Calculated properties

formula, symmetry, system, theory, remark, formation energy [eV]
SrMg6Au4, "P-6m2, #187", "neutral point defect V_Mg (11-fold site), 33-atom cell, from the pure elements", r²SCAN, -, 1.5
lead monoselenide, "P-3m1, #164", "neutral point defect V_Se, 36-atom cell, Pb-rich", GGA-PBEsol, doubtful, 0.7
potassium tantalum oxide, "Cmmm, #65", "neutral point defect V_O (site 2 of 3), 40-atom cell, from the pure elements", GGA-PBEsol, -, 6.1
WMo3S4Te4, Pmm2, "neutral Mo-on-Te antisite (next to 3 Mo), 24-atom cell, from the pure elements", HSE, doubtful: it includes the strain energy of another functional's geometry, 4.5
ordered Ga0.5Al1.5BP3, "C2, #5", "neutral point defect V_Al (site 1 of 3), 36-atom cell, from the pure elements", GGA-PBEsol, -, 3.0
V12CuGe3, Pmmm, "neutral V vacancy (site 3 of 5), 32-atom cell, from the pure elements", LDA, doubtful: it includes the strain energy of another functional's geometry, 2.4
In7NP6, "Imm2, #44", "neutral point defect V_P (site 3 of 3), 28-atom cell, from the pure elements", PBEsol+D3(BJ), doubtful: it includes the strain energy of another functional's geometry, 2.2
KPO2H2, C2/c, "neutral H vacancy, 24-atom cell, from the pure elements", GGA-PBEsol, -, 1.5